DFT results

* 2×1-reconstructed silicon (001) surface passivated with chlorine, reaction BH3(g) + Cl* → BH2* + HCl(g) (exchange with a surface group; the two bonds swap partners) at a surface Si atom, lateral cell size 2.36 nm²: transition-state theory on HSE06-D3(BJ)//r2SCAN+rVV10 with a ωB97M-V cluster correction (remark: not checked against measurements) log10 of the rate of crossing the barrier in s⁻¹ (from the gas at 1 Torr, per free site, 400 °C) -11.5, log10 of the rate of crossing the barrier in s⁻¹ (from the gas at 1 Torr, per free site, 600 °C) -8.2, log10 of the rate of crossing the barrier in s⁻¹ (from the gas at 1 Torr, per free site, 800 °C) -6.0, log10 of the rate of crossing the barrier in s⁻¹ (from the gas at 1 Torr, per free site, 1000 °C) -4.5
* silanol-terminated SiO<sub>2</sub>(101) in the α-cristobalite structure, α<sub>OH</sub> = 4.9 OH/nm² (single silanols only), reaction O-SiH3* + N2O → O-SiH2(OH)* + N2 (oxidant's insertion; following O-H* + SiH3(NiPr2) → O-SiH3* + HNiPr2; the grafted Si is bonded to one O of the surface), lateral cell area of 1.63 nm²: transition-state theory on HSE06-D3(BJ)//r2SCAN+rVV10 (remark: not checked against measurements) log10 of the rate of crossing the barrier in s⁻¹ (from the gas at 1 Torr, per free site, 100 °C) -22.1, log10 of the rate of crossing the barrier in s⁻¹ (from the gas at 1 Torr, per free site, 200 °C) -16.7, log10 of the rate of crossing the barrier in s⁻¹ (from the gas at 1 Torr, per free site, 300 °C) -13.1, log10 of the rate of crossing the barrier in s⁻¹ (from the gas at 1 Torr, per free site, 400 °C) -10.6, log10 of the rate constant of crossing the barrier in s⁻¹ (from the adsorbed state, 100 °C) -16.0, log10 of the rate constant of crossing the barrier in s⁻¹ (from the adsorbed state, 200 °C) -10.0